AgCuSbS4 (space group Imma) was studied in r2SCAN meta-GGA, where its B/G ratio equals 3.01, its speed of longitudinal sound waves equals 4.45 km s⁻¹, its sound velocity vT (shear mode) equals 2.13 km s⁻¹, its average acoustic velocity equals 2.40 km s⁻¹, its θD equals 260 K and its κ_min equals 0.64 W/m·K. Within r2SCAN meta-GGA, MnAu₁₄Sb (space group Amm2) is found to have an electron occupation of the 3d subshell per manganese atom of 5.5, a centre of gravity of the occupied Mn 3d states with respect to the Fermi energy of -3.69 eV, an electron occupation of the 5d subshell per gold atom of 9.8, a centre of gravity of the occupied Au 5d states with respect to the Fermi energy of -4.38 eV, an electron occupation of the 5s subshell per antimony atom of 1.8 and a centre of gravity of the occupied Sb 5s states with respect to the Fermi energy of -9.70 eV. Within r2SCAN+U, Mn₃O₅ (space group P1̄) is found to have a bulk elastic modulus of 160 GPa. Within r2SCAN+rVV10, CsKCaI₄ (space group I4mm) is found to have an electron band mass of 0.62 m0. Within r2SCAN meta-GGA, La₂Rh₄Sn₃Bi (space group P4̄m2) is found to have a L* of 74, an a* (CIELAB colour) of -1, a color parameter b* of 4 and a metric chroma C*ab of 4. Cu₄AgSb (space group F4̄3m) was studied in r2SCAN meta-GGA, where its σ_abs/V for a small spherical nanoparticle in water at λ = 400–700 nm equals 16 μm²/μm³ and its σ_abs/V for a small spherical nanoparticle in water at λ = 700–1350 nm equals 2.5 μm²/μm³. CoPdP₂O₇ (space group C2) was studied in r2SCAN+U, where its pressure derivative of the band gap equals -48.9 meV/GPa, its calculated bandgap volume deformation potential αV equals 3.45 eV, its calculated direct-gap volume deformation potential aV equals 3.45 eV, its log-log slope of magnetic moment versus volume equals -0.06 and its K equals 70.6 GPa. Zn₉In₃Ga₂ (space group Immm) was studied in r2SCAN meta-GGA, where its electron occupation of the 3d subshell per zinc atom equals 10, its centre of gravity of the occupied Zn 3d states with respect to the Fermi energy equals -7.73 eV, its electron occupation of the 5s subshell per indium atom equals 1.6, its centre of gravity of the occupied In 5s states with respect to the Fermi energy equals -4.92 eV, its electron occupation of the 5p subshell per indium atom equals 2.5 and its centre of gravity of the occupied In 5p states with respect to the Fermi energy equals -3.87 eV. Within r2SCAN+rVV10, KTbS₂ (space group R3̄m) is found to have an electron band mass of 0.55 m0. BaPt₄Ga₂ (space group P4₂/mnm) was studied in r2SCAN meta-GGA, where its ε2 at 0.5 eV excluding the intraband (Drude) term equals 30, its ε2 at 0.75 eV excluding the intraband (Drude) term equals 29, its ε2 at 1 eV excluding the intraband (Drude) term equals 30, its ε2 at 1.25 eV excluding the intraband (Drude) term equals 21, its ε2 at 1.5 eV excluding the intraband (Drude) term equals 19 and its ε2 at 2 eV excluding the intraband (Drude) term equals 23. Within r2SCAN+rVV10, BaAg2SiTe2S2 (space group C2) is found to have an energy offset between the first and second valence bands of 1.36 eV. Within r2SCAN+U+rVV10, Na₂WCl₆ (space group P2₁/c) is found to have an effective mass of holes at 21° to the bc-plane normal of 5.1 m0, a hole effective mass along the b axis of 8.6 m0 and a m*h (∥ [101̄]) of 36 m0. Within r2SCAN+rVV10, RbGaGeSe₃ (space group Cmcm) is found to have an energy above the ground-state hull of 94 meV per atom, an energy of cohesion of 3.44 eV/atom and a volumetric mass density of 4.71 g cm⁻³. Ba₃ScMo₂O₉ (space group Cm) was studied in r2SCAN+U shifted to the HSE06 gap, where its refractive index n along [010] at λ = 589 nm equals 1.15, its n (λ = 589 nm, E at 35° to c) equals 1.55 and its 589 nm refractive index along an indicatrix axis inclined at 35° to a equals 1.91. In₂CrF₄ (space group P2/m) was studied in r2SCAN+U+rVV10, where its volumetric mass density equals 5.20 g cm⁻³. TaSBr (space group F4̄3m) was studied in r2SCAN meta-GGA, where its electron occupation of the 5d subshell per tantalum atom equals 3.9, its occupied Ta 5d band centre relative to the VBM equals -3.32 eV, its electron occupation of the 3p subshell per sulfur atom equals 4.4, its occupied S 3p band centre relative to the VBM equals -4.24 eV, its electron occupation of the 4p subshell per bromine atom equals 5.3 and its occupied Br 4p band centre relative to the VBM equals -4.61 eV. Within r2SCAN meta-GGA, Ac₂Hg₃O₆ (space group C2/m) is found to have a Hg–O nearest-neighbor distance of 1.97 angstrom and an Ac–O nearest-neighbor distance of 2.48 angstrom. Cu2CoFe3(PO4)6 (space group R3) was studied in r2SCAN+U shifted to the HSE06 gap, where its refractive index perpendicular to the c axis at 589 nm equals 1.31 and its real part of the refractive index for E ∥ c at 589 nm equals 1.47. Within r2SCAN+U+rVV10, CoSn₂F₆·6H₂O (space group P1̄) is found to have a Co-site Vzz of 10.3 ×10²¹ V/m², a ηQ(Co) of 0.48, a modulus of the cobalt nuclear quadrupole coupling e²Qq/h of 105 MHz, a maximum cobalt nuclear quadrupole resonance (NQR) frequency of 21.9 MHz, a Sn-site Vzz of -26.2 ×10²¹ V/m² and a ηQ(Sn) of 0.11. Within r2SCAN meta-GGA, PtCuAgAu (space group P4mm) is found to have an optical dielectric constant (real part, 633 nm) of -11 and an ε2 at 633 nm of 17. Within r2SCAN meta-GGA, Mn₃Pd₅ (space group Cmmm) is found to have an elastic constant C44 of 77.6 GPa, an elastic constant C55 of 91.4 GPa and an elastic constant C66 of 97.5 GPa. BaCaIrGa (space group R3m) was studied in r2SCAN+rVV10, where its Ba-site Vzz equals -9.17 ×10²¹ V/m², its ηQ(Ba) equals 0.00, its modulus of the barium nuclear quadrupole coupling e²Qq/h equals 52.3 MHz, its maximum barium nuclear quadrupole resonance (NQR) frequency equals 26.2 MHz, its Ca-site Vzz equals 0.23 ×10²¹ V/m² and its ηQ(Ca) equals 0.00. Within r2SCAN+rVV10, K₂Sn₂Se₅ (space group C2/c) is found to have a K-site Vzz of -1.12 ×10²¹ V/m², a ηQ(K) of 0.66, a modulus of the potassium nuclear quadrupole coupling e²Qq/h of 1.63 MHz, a maximum potassium nuclear quadrupole resonance (NQR) frequency of 0.873 MHz, a Sn-site Vzz of -5.63 ×10²¹ V/m² and a ηQ(Sn) of 0.91. AuNbSe2 (space group P63/mmc) was studied in r2SCAN meta-GGA, where its average Bader charge of Au equals 0.06 e, its average Bader charge of Nb equals 1.36 e and its average Bader charge of Se equals -0.71 e. NaTeF5 (space group Pnma) was studied in r2SCAN+SOC, where its VB spin splitting equals 0.00 meV, its valence-band linear Rashba/Dresselhaus spin-splitting coefficient equals 0.00 eV Å, its energy separation of the spin-split conduction bands equals 0.00 meV and its spin-splitting coefficient α for conduction electrons equals 0.00 eV Å. Within r2SCAN meta-GGA, TaWCo₆ (space group P6̄m2) is found to have a product of resistivity and electron mean free path along the least favourable axis of 20.6 ×10⁻¹⁶ Ω m². K₅CrO₄F₂ (space group Amm2) was studied in r2SCAN+U, where its electron band mass equals 7.60 m0. Within r2SCAN meta-GGA, LaAgAl₄Ge₂ (space group R3̄m) is found to have a L* of 78, an a* (CIELAB colour) of -3, a color parameter b* of 2 and a metric chroma C*ab of 3. Within r2SCAN meta-GGA, LaY₂Sc₂ (space group P4/mbm) is found to have a product of resistivity and electron mean free path along the least favourable axis of 35.5 ×10⁻¹⁶ Ω m². Within r2SCAN meta-GGA, CaCe(BO₃)₂ (space group R3̄) is found to have a calculated energy gap of 2.02 eV. Within r2SCAN meta-GGA, YCo₃Si₂ (space group P6/mmm) is found to have a σ_abs/V for a small spherical nanoparticle in water at λ = 400–700 nm of 20 μm²/μm³ and a σ_abs/V for a small spherical nanoparticle in water at λ = 700–1350 nm of 5.3 μm²/μm³. MgHf₂Mo (space group P4/mmm) was studied in r2SCAN meta-GGA, where its rigidity modulus equals 44.8 GPa, its E equals 116 GPa, its Poisson's coefficient ν equals 0.29, its volumetric mass density equals 9.78 g cm⁻³, its K equals 85.3 GPa and its Ranganathan–Ostoja-Starzewski anisotropy index equals 0.66.